{"compound": "4H-SiC", "space_group": "P6₃mc", "system": "complex formed by N at an interstitial site and O at an interstitial site (Nᵢ–Oᵢ), most favourable atomic arrangement for each defect charge", "method": "DD-r2SCAN", "remark": "not checked against measurements", "algebraically smallest eigenvalue of Pij, the elastic dipole tensor, in the +1 charge state with EF at the valence-band edge (positive if the crystal expands) [eV]": 10.2, "second-largest principal value of the elastic dipole tensor Pij at q = +1 with the Fermi level at the valence band edge (positive sign for expansion) [eV]": 15.3, "largest principal value of the elastic dipole tensor in charge state +1 with the Fermi level at the VBM (positive for lattice expansion) [eV]": 51.2}
{"compound": "beta-Si3N4", "space_group": "P63/m", "system": "interstitial N, in its lowest form at each charge", "method": "DD-r2SCAN", "remark": "not checked against measurements", "algebraically smallest eigenvalue of Pij, the elastic dipole tensor, in the -1 charge state with EF at the valence-band edge (positive if the crystal expands) [eV]": 0.3, "second-largest principal value of the elastic dipole tensor Pij at q = -1 with the Fermi level at the valence band edge (positive sign for expansion) [eV]": 13.4, "largest principal value of the elastic dipole tensor in charge state -1 with the Fermi level at the VBM (positive for lattice expansion) [eV]": 23.4}